Simulation summary

Task: estimate the r2SCAN ΔSCF on r2SCAN+rVV10 geometries result for a Hf atom (bonded to 4 F, and to 2 O of the surface) of intact adsorbed HfF4 on hydroxylated monoclinic HfO2(-111), with 2.3 terminal OH and 2.3 bridging OH per nm² (coverage 0.76 per nm²) (remark: its lab check passed, but had no case like this; its calibration, in a metal, may not carry over; less sure for a transition metal in a compound).
Answer: Hf 4f7/2 XPS binding energy referred to the vacuum level of the surface before adsorption and calibrated to a single measured peak 22.31 eV